{"formula": "Mg₂Mn₃AlSe₈", "sg": "R-3m, No. 166", "case": "+2% (11-20) biaxial strain", "xc": "DFT-PBEsol", "magnetic moment [Bohr magnetons per atom]": 0.85}
{"formula": "CoPd5Cl2", "case": "sheet", "xc": "DFT-r2SCAN", "magnetic moment [Bohr magnetons per atom]": 0.59}
{"formula": "NiCoO₂", "sg": "R-3m, No. 166", "case": "using the PtCoO₂ cell parameters", "xc": "DFT-PBEsol", "magnetic moment [Bohr magnetons per atom]": 0.12}
{"formula": "CuFeOS", "sg": "P4/nmm, No. 129", "xc": "SCAN", "magnetic moment [Bohr magnetons per atom]": 1.16}
{"formula": "Fe2CoPd", "sg": "P4/mmm", "xc": "SCAN", "magnetic moment [Bohr magnetons per atom]": 2.03}
{"formula": "Pt₂NiCu₃", "sg": "P-3m1, No. 164", "case": "+2% biaxial strain parallel to (0001), zero out-of-plane strain", "xc": "DFT-PBEsol", "magnetic moment [Bohr magnetons per atom]": 0.16}
{"formula": "Sr4NiMoO8", "sg": "Cmmm", "xc": "DFT-r2SCAN", "magnetic moment [Bohr magnetons per atom]": 0.14}
{"formula": "manganese arsenide", "sg": "Fm-3m, No. 225", "xc": "DFT-r2SCAN", "magnetic moment [Bohr magnetons per atom]": 1.99, "experimental value": "MnAs (phase not stated): saturation moment per atom = 1.7 μB (extrapolated to 50 at.% As and 0 K)"}